Computed values

## bare amorphous Al2O3, one impact of a neutral 15 eV Ar atom, incident along the normal, aimed at a point 0.1 Å from the highest Al atom, on a line that passes 0.10 Å from Al 0.5 Å below the top and 1.69 Å from O at the top, slab at 0 K
r²SCAN molecular dynamics results
remark: the total energy wasn't well conserved; one trajectory, not a mean; a learned potential made the glass
maximum Al recoil energy in the slab: 8.23 eV
maximum O recoil energy in the slab: 2.27 eV